compound	symmetry	theory	average of the 10 shortest interatomic distances from the Ga site [Å]
YAgGa	No. 12	DFT (PBEsol)	2.956